At the r2SCAN+D3(BJ) level, ordered MoSe1.5Te0.5 in Imm2 (-1.5% equibiaxial strain in (010)) shows a length of lattice vector a of 3.309 angstrom, a lattice parameter b of 26.92 angstrom, a lattice constant c of 5.723 angstrom, a mass density of 7.250 g/cm3, a mean nearest-neighbour distance of 2.549 angstrom and a d_min(Se–first shell) of 2.512 angstrom.